When an isolated slab with 2 metal-atom layers built from bulk P42/nmc Hf0.5Zr0.5O2 in the (110) orientation ((hkl) relative to a 3.6 Å × 3.6 Å × 5.2 Å cell, planes alternately Hf and Zr, in-plane lattice parameters relaxed, areas from the bulk cut, adsorbate-free) is calculated with r2SCAN+rVV10 (remark: this method missed its lab check; the film left that phase as it relaxed, and what it became depends on the search), the expansion (+) or contraction (−) of the 1–2 cation layer spacing relative to bulk (numbering starts at the outermost layer, both faces averaged) is -5.1 %.